| Compound | Theory | Remark | Result |
|---|---|---|---|
| I-42d CuGaS2(101) on Fm-3m Na2Se(110), fit 2 | r²SCAN+rVV10 | - | work of separation per unit area 0.644 J m⁻²; shortest distance across the interface 2.40 Å; interface dipole 1.63 eV |
| magnesium heptaboride (001) on hexagonal molybdenum ditelluride (0001) | r²SCAN+rVV10 | - | work of separation per unit area 0.481 J m⁻²; shortest distance across the interface 2.82 Å; interface dipole -0.215 eV |
| cadmium bromide (0001) [4H polytype] on hexagonal molybdenum ditelluride (0001), fit 2 | r²SCAN+rVV10 | - | work of separation per unit area 0.222 J m⁻²; shortest distance across the interface 3.72 Å; interface dipole -0.0412 eV |
| RbPrSe2(0001) on Ba2Bi2O5(10-1) | r²SCAN+rVV10 | - | work of separation per unit area 0.670 J m⁻²; shortest distance across the interface 2.84 Å; interface dipole -1.48 eV |
| V8N(100) on titanium aluminide (110) | r²SCAN+rVV10 | - | work of separation per unit area 4.26 J m⁻²; shortest distance across the interface 2.51 Å; interfacial contact potential 0.766 eV |
| chromium antimonide (0001) on hexagonal carbon(0001) | r²SCAN+rVV10 | - | work of separation per unit area 0.706 J m⁻²; shortest distance across the interface 2.63 Å; interfacial contact potential -0.974 eV |
| lithium oxide (111) on KGa3(110) | r²SCAN+rVV10 | - | work of separation per unit area 0.413 J m⁻²; shortest distance across the interface 2.03 Å; interface dipole -1.21 eV |
| Pm-3m YAg(100) on P4/mmm NbIr(110) | r²SCAN+rVV10 | - | work of separation per unit area 3.60 J m⁻²; shortest distance across the interface 2.62 Å; interfacial contact potential -1.11 eV |
| gold(111) on gadolinium niobate (010) | r²SCAN+rVV10 | this method failed a lab check: work of separation | work of separation per unit area 0.571 J m⁻² |
| potassium tetrachloropalladate(II) (100) on arsenic telluride (001) | r²SCAN+rVV10 | - | work of separation per unit area 0.224 J m⁻²; shortest distance across the interface 3.29 Å; interface dipole -0.889 eV |
| zinc rhodium oxide (111) on Cu2HgSiS4(110) | r²SCAN+rVV10 | - | work of separation per unit area 1.32 J m⁻²; shortest distance across the interface 1.99 Å; interface dipole -0.533 eV |
| niobium(110) on lanthanum lutetium oxide (100) | r²SCAN+rVV10 | this method failed a lab check: work of separation | work of separation per unit area 2.00 J m⁻² |
| Fm-3m Ag(100) on Fm-3m CaS(100), fit 2 | r²SCAN+rVV10 | this method failed a lab check: work of separation | work of separation per unit area 0.754 J m⁻² |
| nickel monosilicide (001) on silver aluminum selenide (110) | r²SCAN+rVV10 | this method failed a lab check: work of separation | work of separation per unit area 1.12 J m⁻² |
| RbSmS2(0001) on magnesium iodide (0001) | r²SCAN+rVV10 | - | work of separation per unit area 0.149 J m⁻²; shortest distance across the interface 3.85 Å; interface dipole -0.511 eV |
| praseodymium oxychloride (001) on indium phosphide (100) | r²SCAN+rVV10 | - | work of separation per unit area 0.661 J m⁻²; shortest distance across the interface 2.80 Å; interface dipole 0.261 eV |